Q: What does DFT (r2SCAN) give for the (110) surface of USb in Pm-3m (15.6 Å film)?
A: The net spin moment is 1.5 μ_B/atom.

Task: estimate the vdW-DF3-opt2 result for Cd on the Sb site in Li2RbSbBr6 in R-3 (substituted fraction x = 1/4).
Answer: ΔE_sub 0.5 eV

Q: What does DFT (LDA) give for ScHI2 in R3m (remark: doubtful)?
A: The effective mass of electrons is 1.01 m_e.

Q: What does DFT (r2SCAN) give for Se substituting for O (site 6 of 8) in V3GaO8 in P1 (1 in 24)?
A: The lattice parameter a is 3.691 Å, the b-axis length is 6.275 Å, the unit cell dimension c is 6.751 Å, the average distance from the dopant site to its 3 nearest neighbors is 2.398 Å and the change in cell volume per atom is 6.032 %.

Task: estimate the DFT (r2SCAN) result for Se on the Te site in V3Te2 in I4/mmm (substituted fraction x = 1/10).
Answer: density of states within about 0.4 eV of the Fermi energy 0.681 states/eV per atom

Q: What does DFT (r2SCAN) give for SrCa2Te3 in Immm?
A: The calculated smallest valence-to-conduction band gap at the same k-point is 2.685 eV.

Q: What does hybrid DFT (HSE06) give for a (100)-oriented CuWTi surface in P4/nmm (d_slab = 6.3 Å)?
A: The density of states within about 0.2 eV of the Fermi energy is 0.569 states/eV per atom.

Q: What does hybrid DFT (HSE06) give for Ir2ZrHfCa in I-4m2?
A: The calculated VBM–CBM gap is 0.0 eV.

Q: What does DFT (PBEsol) give for Cr on the Cu site in chalcopyrite GaCuSe2 in I-42d (substituted fraction x = 1/8)?
A: The total spin moment ms of the cell is 4.926 μ_B and the maximum spin magnetic moment on a single atom is 3.733 μ_B.

Task: estimate the DFT (r2SCAN) result for ScKSe2 in R-3m.
Answer: V/N 26 Å³ per atom

Q: What does DFT (r2SCAN) give for a neutral Ge vacancy in Ti10Ge3Si3 in P-62m (32-atom cell)?
A: The density of states within about 0.4 eV of the Fermi energy is 0.770 states/eV per atom.

Q: What does r2SCAN+rVV10 give for a neutral Y-on-Ni antisite in Zn3Ni2Y in P6/mmm (36-atom supercell, elemental reference states)?
A: The defect formation energy is 2.0 eV.

Q: What does PET-MAD-S 1.6+D3(BJ) (machine-learned potential) give for Po3Bi2 in R-3m?
A: The bulk elastic modulus is 39 GPa.

Task: estimate the DFT (PBEsol) result for a (001)-oriented CoLa3 surface in Pnma (d_slab = 9.7 Å).
Answer: E_surf 1.0 J m⁻²

Task: estimate the v2-sregTM result for a thin (110)-oriented layer of AuY2Mg (approx. thickness 8 Å, Hg instead of the outermost Au).
Answer: work function 3.9 eV

Q: What does DFT (r2SCAN) give for InLiSi2O6 clinopyroxene?
A: The formation energy per atom is -2.7 eV per atom.